potassium dithiomolybdate (K2MoO2S2) (space group C2/c) was studied in HSE06, where its calculated widest gap near the Fermi level equals 2.920 eV and its calculated gap between filled and empty levels equals 2.920 eV. A (100) film of Rb3NiO2 (about 9 Å thick) was studied in MS-B86bl, where its magnetic moment equals 0.17 μB per atom. Within HSE06, Y3PSbAs (space group C2/m) is found to have a density of states within about 0.4 eV of the Fermi level of 0.094 states/eV per atom and an energy of mixing from Y3PSb2 and Y3PAs2 in the P-3m1 structure of 23.28 meV/atom. Within rVV10, a sheet of KOsOCl4 (space group C2/m) (1 layer) (remark: doubtful) is found to have a magnetic moment of 0.07 μB per atom. A freestanding sheet of TiSnPtS6 (space group R3) (1 layer thick) was studied in r2SCAN+D3(BJ), where its cleavage energy equals 0.34 J/m². Within r²SCAN, an I-on-Se substitution (site 2 of 2) in Ag2CdSnSSe3 (space group Cm) (1 out of 12) is found to have a substitution energy of 0.61 eV. YSi3 (space group I4/mmm) was studied in HSE06, where its density of states within about 0.4 eV of the Fermi level equals 0.297 states/eV per atom. Y4RuIr (space group C2/c) was studied in LDA, where its density of states within about 0.4 eV of the Fermi level equals 0.845 states/eV per atom. Within HISS, RhIn2 (space group Fm-3m) is found to have a density of states within about 0.2 eV of the Fermi level of 0.402 states/eV per atom and a mean Fermi velocity of 11.21 10⁵ m/s. Within LDA, a (001) slab of Ni8Te (space group I4/mmm) (7.2 Å thick) is found to have a magnetic moment of 0.37 μB per atom. A (100) slab of Rb2PdH4 (space group I4/mmm) (6.0 Å thick) was studied in HSE06, where its ionization energy equals 5.28 eV. A (0001) thin film of HfTa2Nb2 (around 10 Å in thickness, indices relative to the ordered structure's axes) was studied in PBEsol+DMFT, where its largest lasting moment of a d shell in the paramagnet equals 0.235 μB, its largest instantaneous moment of a d shell equals 1.779 μB and its mass enhancement of the quasiparticles equals 1.070.